Task: estimate the TASK result for stibnite Sb2S3 (No. 62) (under uniaxial strain of +1.5% in the [001] direction).
Answer: CBM effective mass 0.44 m0

Q: What does DFT (PBEsol) give for triclinic CdS2O7 (No. 2)?
A: The CBM effective mass is 0.61 m0.

Q: What does r2SCAN+rVV10 give for orthorhombic Hf2SnGeO8 (No. 65)?
A: The CBM effective mass is 0.36 m0.

Q: What does rVV10 give for monoclinic CI3F3Si (No. 12) (external pressure of 3 GPa)?
A: The CBM effective mass is 0.92 m0.

Task: estimate the GLLB-SC result for trigonal MgZn5Se2Te4 (No. 156) (-1.2% equibiaxial strain in (0001)).
Answer: CBM effective mass 0.14 m0

Task: estimate the DFT (PBEsol) result for monoclinic Y3AsS3 (No. 8) (constrained to the In3AsS3 lattice).
Answer: CBM effective mass 1.75 m0

Q: What does DFT (PBEsol) give for orthorhombic InAl4P4N (No. 44)?
A: The CBM effective mass is 0.32 m0.

Q: What does r2SCAN+D3(BJ) give for triclinic PN2F5 (No. 1) (remark: doubtful)?
A: The CBM effective mass is 2.89 m0.

Task: estimate the DFT (r2SCAN) result for ZnAl4As4S (R3m) (-3.6% biaxial strain in the (0001) plane, other dimensions held).
Answer: CBM effective mass 0.33 m0

Q: What does DFT-LDA give for rhombohedral Sr2ZrPbO6 (No. 146)?
A: The CBM effective mass is 0.50 m0.

Q: What does r2SCAN+D4 give for triclinic C10H6F6N2O2 (No. 2) (external pressure of 2 GPa)?
A: The CBM effective mass is 1.90 m0.

Task: estimate the HSE06+D3 result for COSe (R3m) (+1.5% biaxial strain in the (10-10) plane).
Answer: CBM effective mass 1.42 m0

Task: estimate the rev-vdW-DF2 result for ScNbF8 (Amm2).
Answer: CBM effective mass 4.52 m0

Task: estimate the rVV10 result for C14H12Ag2F6N4S4 (P-1).
Answer: CBM effective mass 2.35 m0

Q: What does DFT (PBEsol) give for trigonal CoAg3C6N6 (No. 162)?
A: The CBM effective mass is 1.45 m0.

Task: estimate the DFT (PBEsol) result for tetragonal Sr2LuO3F (No. 129).
Answer: CBM effective mass 0.43 m0